non-crystalline SiO<sub>2</sub> with Si-CH<sub>3</sub> groups at 4.1 per nm², one impact of a neutral 25 eV H atom, incident along the normal, aimed at a point 0.1 Å from the highest Si atom, on a line that passes 1.28 Å from H 1.7 Å above the top and 1.40 Å from C 0.8 Å above the top, slab at 0 K, depths below the host's highest atom, negative above it by r2SCAN molecular dynamics (remark: the pseudopotentials make the closest collision's repulsion too low; one trajectory, not a mean; a learned potential made the glass) => instantaneous depth of the bombarding particle 5.8 fs into the trajectory -0.42 Å, instantaneous depth of the bombarding particle 6.4 fs into the trajectory -0.25 Å, instantaneous depth of the bombarding particle 7.5 fs into the trajectory -0.60 Å, instantaneous depth of the bombarding particle 8.5 fs into the trajectory -1.18 Å, instantaneous depth of the bombarding particle 10.5 fs into the trajectory -2.33 Å, instantaneous depth of the bombarding particle 11.5 fs into the trajectory -2.91 Å
zinc sulfide in P6<sub>3</sub>mc, hexagonal, wurtzite structure, in shear on (0001) along [1-100], other stresses relaxed by RPBE (remark: not checked against measurements) => shear strain (engineering) at peak stress 29.9 %